| Formula | Functional | Nearest-neighbor Nb-Nb distance (shortest) [Å] |
|---|---|---|
| Σ55 (9-52)[11-2] symmetric tilt grain boundary in bcc Nb | DFT-r2SCAN | 2.52 |